wurtzite ZnO (space group P6_3mc), vacancy on the zinc sublattice, charge -1, spin 1/2, about Cs symmetry, nucleus: Zn with 4 O at 1.94 to 2.00 Å, 2.0 Å from the atom with the most spin, mean of 2 alike / hybrid DFT (HSE06) (remark: the isotropic part lacks core polarization) / principal ⁶⁷Zn hyperfine value (smallest in size): -16.3 MHz / principal ⁶⁷Zn hyperfine value (middle in size): -17.2 MHz / principal ⁶⁷Zn hyperfine value (largest in size): -21.8 MHz
InGaZnO4 (space group P2/m), defect pair of antisite zinc on the gallium sublattice and antisite zinc on the gallium sublattice, Ga and Zn ordered in rows, charge 0, spin 1, about C2h symmetry, nucleus: Zn with 4 O at 1.93 to 2.01 Å, part of the defect, 2.01 Å from the atom with the most spin, mean of 2 alike / hybrid DFT (HSE06) (remark: the isotropic part lacks core polarization) / principal ⁶⁷Zn hyperfine value (smallest in size): -16.4 MHz / principal ⁶⁷Zn hyperfine value (middle in size): -22.2 MHz / principal ⁶⁷Zn hyperfine value (largest in size): -22.3 MHz